Task: estimate the r2SCAN ΔSCF result for an O atom (neighbours Ga at 1.84 Å (which has 4 O), Ga at 1.87 Å (5 O), Zn at 1.92 Å (4 O)) in amorphous 1:3:6 indium-gallium-zinc oxide (pristine, quenched model 4) (remark: not checked against measurements; a learned potential made the glass).
Answer: ΔBE(O 1s) relative to the O mean in the defect-free film 0.30 eV

Q: What does r2SCAN+rVV10 give for Ag single atom + V_S(top) + V_S(bottom), nearest pair, in free-standing 1T-ZrS₂ monolayer (transition state for permeation through the layer)?
A: The normal distance to the central plane of the 2D layer is 0.09 Å, the QB(Ag) is -0.43 e, the Hirshfeld moment on Ag is 0.01 Bohr magnetons, the total magnetisation is 1 Bohr magnetons, the r_min(Ag–Zr) is 2.62 Å and the r_min(Ag–S) is 2.65 Å.

Q: What does CCSD(T) with measured sublimation enthalpies give for the reaction RuCl2(CO)3(g) + 1/3 Al(CH3)3(g) → Ru(s) + 1/3 AlCl3(g) + CH3Cl(g) + 3 CO(g)?
A: The heat of reaction at 298 K (ΔH) is 0.18 eV.

Q: What does r2SCAN+rVV10//PBE0-D3(BJ) give for the gas-phase reaction CH3NC(CH3)NCH2 → CH3NCCH2 + CH2NH (remark: not checked against measurements)?
A: The enthalpy change for the reaction at 298 K is 130.4 kJ/mol.

Task: estimate the HSE06 on r2SCAN geometries result for an O atom (bonded to 3 In; 3.73 Å from the defect) at an O vacancy holding one H (charge +1; as H on metal; the missing O was bonded to 3 In; nearest metals In at 2.0 Å, In at 2.0 Å, In at 2.2 Å, Ga at 3.5 Å and Zn at 3.7 Å) in amorphous 3:1:2 indium-gallium-zinc oxide (remark: such values missed their lab check; a learned potential made the glass).
Answer: ¹⁷O quadrupole coupling C_Q (eQV_zz/h) 4.30 MHz

Task: estimate the ωB97M-V//ωB97X-D3(BJ) result for the dissociation of TiCl₄(OH₂) into TiCl₃(OH₂) and Cl in the gas phase (remark: not checked against measurements).
Answer: BDE(0 K) 3.00 eV

Q: What does r2SCAN-D4//ωB97X-D3(BJ) give for the gas-phase dissociation Mo(cod)(CO) → Mo(cod) + CO (cod: 1,5-cyclooctadiene) (remark: not checked against measurements)?
A: The BDE(0 K) is 1.68 eV.

Task: estimate the HSE06 result for a Si dangling bond (backed by three Si, a centre of the Pb family) near the interface of Si₄O₅N₂/Si(001) (0.9 Å into the Si from interface 1, total charge +1, reaction: Si-H → bare Si + H in a nearby bond) (remark: one path at one site in one model; the products have a lower arrangement; this method missed its lab check).
Answer: energy of the final state relative to the neutral passivated site alone and a hole at the valence edge of Si 1.67 eV

Q: What does optB88-vdW//rev-vdW-DF2 give for the overall reaction TaF₅(g) + (13/2) Si₂H₆(g) = TaSi₂(s) + (5/4) SiF₄(g) + (39/4) SiH₄(g) (remark: this method missed its lab check, putting depositions too far uphill)?
A: The reaction energy without zero-point or thermal corrections is -3.20 eV, the thermodynamic driving force as ΔG of reaction at 200 °C, each gas at 1 bar is -4.58 eV, the thermodynamic driving force as ΔG of reaction at 300 °C, each gas at 1 bar is -4.84 eV and the thermodynamic driving force as ΔG of reaction at 400 °C, each gas at 1 bar is -5.08 eV.

Q: What does r2SCAN + harmonic transition-state theory give for an O vacancy near the interface of amorphous HfO2 on amorphous InGaZnO4 (5.6 Å into the amorphous HfO2 from interface 2, total charge +2, reaction: H in the O vacancy + H on a nearby anion → the vacancy + H2) (remark: one path at one site in one model; the H2 is bound to the site; an end point may not be fully relaxed; may include a change elsewhere in the stack; the path dips below its end; only H's modes are counted, with one too many at the saddle; no tunnelling; not checked against measurements)?
A: The kr,H/kr,D at 125 °C is 0.6 and the kr,H/kr,D at 400 °C is 0.8.

Task: estimate the PBEsol result for a single Mg adatom on graphene (unreacted with the surface) (remark: the same calculation in r2SCAN+rVV10 missed its lab check).
Answer: energy required to remove the adatom from the surface to vacuum as a free atom 0.06 eV

Q: What does r2SCAN+rVV10 give for polar orthorhombic HfO₂ with Si substituting for 9.38% of the cations (0 GPa, Hf₂₉Si₃O₆₄ quasirandom supercell, single configuration) (remark: the polar phase is strongly distorted)?
A: The volume per cation site is 32.88 Å³ and the average polar distortion amplitude per anion, measured from the fluorite positions is 0.172 Å.

Task: estimate the PBE0-D3(BJ) result for the gas-phase reaction Pb(NEt2)2 → Pb(NHEt)(NEt2) + C2H4 (remark: not checked against measurements).
Answer: ΔH(298 K) of reaction 76.5 kJ/mol and entropy change of the reaction at 298 K and 1 bar 168 J/(mol K)

Q: What does ωB97M-V//r2SCAN+rVV10 with a CCSD(T) cluster correction give for the reaction C2H2(g) → C2H2* (addition to dangling bonds; one C atom bonds to each site) at the two atoms of one dimer (bare Ge and bare Ge) on 2×1-reconstructed Si(001), otherwise Cl-terminated (surface cell area 2.36 nm²) (remark: r2SCAN+rVV10 missed its lab check on barriers)?
A: The ΔE‡ (from the adsorbed state) is 0.37 eV, the apparent barrier referenced to separated reactants is -0.34 eV and the Ea,rev is 1.88 eV.

Task: estimate the HSE06 (relaxed in HSE06) + transition-state theory with r2SCAN prefactors result for V_O defect in amorphous InGaZnO₄ (S1 (168-atom structural model)) (remark: a learned potential made the glass; not checked against measurements; the highest saddle's energy is only estimated).
Answer: log₁₀ D_eff (cm² s⁻¹) at 100 °C, accounting for trapping in charge state 0, with the Fermi level at the conduction-band minimum -22.9, log₁₀ D_eff (cm² s⁻¹) at 200 °C, accounting for trapping in charge state 0, with the Fermi level at the conduction-band minimum -18.3, log₁₀ D_eff (cm² s⁻¹) at 300 °C, accounting for trapping in charge state 0, with the Fermi level at the conduction-band minimum -15.3 and log₁₀ D_eff (cm² s⁻¹) at 400 °C, accounting for trapping in charge state 0, with the Fermi level at the conduction-band minimum -13.3

Q: What does scalar-relativistic MP2 give for the isolated neutral Ne–Zr diatomic system (lowest unrestricted SCF solution located) (remark: unlike r2SCAN's)?
A: The twice the total spin projection (2S_z) at 2.2 Å is 2, the twice the total spin projection (2S_z) at 2.4 Å is 2, the twice the total spin projection (2S_z) at 2.6 Å is 2 and the twice the total spin projection (2S_z) at 2.8 Å is 2.

Task: estimate the PBEsol result for orthorhombic LuAl (space group Pbcm) (crystal structure from r2SCAN, cell edges c, a, b in order of increasing length).
Answer: ballistic conductance per unit area across the (001) plane 0.460 ×10¹⁵ S/m², ballistic conductance per unit area across the (100) plane 0.288 ×10¹⁵ S/m², ballistic conductance per unit area across the (010) plane 0.303 ×10¹⁵ S/m², ballistic conductance per unit area across the (110) plane 0.304 ×10¹⁵ S/m², ballistic conductance per unit area across the (101) plane 0.392 ×10¹⁵ S/m² and ballistic conductance per unit area across the (011) plane 0.429 ×10¹⁵ S/m²

Q: What does r2SCAN give for SiO2 (space group P3121) (α-quartz structure, in tension along [0001], other stresses relaxed)?
A: The tensile stress (true) at 27.5% extension is 41.0 GPa, the tensile stress (true) at 30% extension is 46.4 GPa, the tensile stress (true) at 32.5% extension is 52.0 GPa, the tensile stress (true) at 35% extension is 57.6 GPa, the tensile stress (true) at 37.5% extension is 63.1 GPa and the tensile stress (true) at 40% extension is 68.4 GPa.

Task: estimate the r2SCAN result for an interstitial N atom (Nᵢ) in orthorhombic TiSi₂ (titanium disilicide) (space group Fddd) (ground-state configuration, N adjacent to 2 Si and 1 Ti).
Answer: shortest nitrogen-silicon distance 1.74 Å, shortest nitrogen-titanium distance 1.89 Å and N offset from the nearest ideal Si position 1.45 Å

Q: What does HISS give for V_O with NH added, near the amorphous Al₂O₃/amorphous InGaZnO₄ interface (d_int = 2.0 Å (in a-Al₂O₃, from interface #1)) (remark: one site in one model; a metastable level in HSE06; the same calculation in HSE06 missed its lab check)?
A: The Fermi level above the amorphous InGaZnO₄ VBM at which charge states +1 and 0 have equal formation energy is 1.50 eV.

Q: What does r2SCAN give for H at the Σ3 (111)[1-10] symmetric tilt grain boundary in fcc Cu (one solute atom per 0.66 nm²) (remark: not checked against measurements)?
A: The free-surface segregation energy, ΔE_seg^FS, relative to interstitial solute in bulk Cu, for the lowest-energy site on either fracture surface (negative = segregation favored) is -0.76 eV.

Task: estimate the r2SCAN+rVV10//rev-vdW-DF2 result for the reaction C2H5* → C2H4* + H* on Si-terminated MnP-type RhSi(011) (axes b < a < c) (remark: the same calculation in rev-vdW-DF2 missed its lab check).
Answer: intrinsic activation energy of the surface step, from the adsorbed reactant 1.36 eV

Task: estimate the r2SCAN + Landauer transport result for the fcc Ir(111) / 7 atomic planes of Ta-terminated WC-type TaN(0001) / fcc Ir(111) junction (bottom-to-top order, 16:13:16 commensurate interface supercell (surface cells per layer), max. strain 1.8%, layer-to-layer twist of close-packed rows 14°, then 14°, top electrode twinned with respect to the bottom one) (remark: this method missed its lab check on sharp joins of pure metals; an idealized interface; tunneling, so only an order of magnitude).
Answer: resistance–area product (RA) 52.6 fΩ m², average electron reflection coefficient 99.0 % and area-normalized Landauer conductance 0.01884 ×10¹⁵ S/m²

Task: estimate the RPBE ΔSCF on r2SCAN+rVV10 geometries result for a C atom (bonded to 3 H and N; one of 6 alike) of intact adsorbed Ta(NMe2)5 on bare, unpassivated (110) RuAl (adsorbed at a surface density of 1.00 × 10¹⁴ per cm²) (remark: not checked against measurements; at best metastable, as a reacted form is lower).
Answer: ΔEB(C 1s) relative to C bound to 3 H and N in PDMAT vapor, vacuum-referenced by adding the adsorbate-free surface's work function -0.50 eV

Q: What does HSE06-D3(BJ)//r2SCAN+rVV10 give for the reaction Hf(NMe2)4 → Hf(NMe2)3* + NMe2* (dissociative adsorption) on bare AlN film surface, (101̄0) orientation (surface cell area 0.93 nm²) (remark: not checked against measurements)?
A: The reaction energy ΔE, separated reactants → product is -5.75 eV and the reaction energy at the most stable site found, from separated reactants to product is -6.15 eV.

Q: What does ωB97M-V/SMD//B3LYP-D4 give for Si nitride Si-N bond cleavage by HF₂⁻ (Si(NH₂)₃-NHSi(NH₂)₃ cluster, aqueous phase) (microsolvated by 3 extra waters, 1 mol/L etchant, associative route) (remark: this method missed its lab check; probably overstates the barrier, as another protonated group would leave first; ωB97M-V's Si-N barriers are far below those from measured etch rates)?
A: The gas-phase electronic energy term in the Gibbs free energy barrier ΔG‡ at 25 °C is 16.2 kJ/mol, the continuum solvation contribution to ΔG‡ at 25 °C is 52.1 kJ/mol, the ΔZPE‡ at 25 °C is -13.5 kJ/mol, the thermal enthalpy term ΔH‡_therm of the Gibbs energy of activation at 25 °C is -1.3 kJ/mol and the −TΔ‡S (25 °C) is 2.8 kJ/mol.

Q: What does r2SCAN + T-matrix and Boltzmann transport give for Be on the Ga site (Be(Ga)) in GaN (gallium nitride) (q = -1, defect density 1×10²⁰ cm⁻³, RTA at 300 K, without phonon-carrier scattering) (remark: this method missed its lab check on dopants that give free carriers; the defect's scattering is probably a little low)?
A: The phonon frequency at 50% cumulative lattice thermal conductivity is 2.5 THz and the phonon mean-free-path threshold below which 50% of heat conduction occurs is 700 nm.

Task: estimate the one-shot HSE06 on r2SCAN+rVV10 orbitals and geometries result for an isolated slab with 6 metal-atom layers built from bulk P21/c HfO₂ in the (010) orientation (H₂O adsorbed on both faces, 1 per 26 Å² on each) (remark: not checked against measurements; sensitive to the arrangement of H).
Answer: ionization energy shift with respect to the bare film (referenced to the bulk band edge, average of both faces) -1.30 eV

Task: estimate the HSE06 result for Zn on Sn's site in free-standing monolayer SnO (remark: such values missed their lab check).
Answer: (0/−) acceptor level above the valence band 3.34 eV, (0/−) acceptor level below the conduction band 0.66 eV and position of the 0/-1 defect transition level relative to E_vac -2.76 eV

Q: What does r2SCAN+rVV10 with PBEsol's Born charges and ε∞ give for SrSnO₃ crystallized in a perovskite lattice (monodomain P21/c phase under (111) epitaxial strain of +2%, referred to pseudocubic axes a ≤ b ≤ c, fixed-strain response at 0 K) (remark: not checked against measurements)?
A: The cross-plane relative permittivity εr from the D–E chord between ±1 MV/cm is 15.5, the out-of-plane polarization change ΔP⊥ under an applied field of 1 MV/cm is 1.28 μC/cm² and the electrostatic energy density stored at 1 MV/cm along the film normal is 0.65 J/cm³.

Task: estimate the ωB97M-V/SMD//B3LYP-D4 with no outer waters and a literature proton hydration energy result for the ionization of aqueous C₇H₅NO₄ to C₇H₄NO₄⁻ and H⁺ (ligand, in any protonation state: dipicolinate) (remark: this method missed its lab check; the method's mean absolute error on like measurements is 3.0 log units).
Answer: ionisation constant pKa at 25 °C 1.2 and ΔrG° at 25 °C 6.6 kJ/mol

Task: estimate the PBEsol result for Rh(111) with a quarter monolayer of S (remark: the added element's arrangement is assumed).
Answer: electron work function 5.27 eV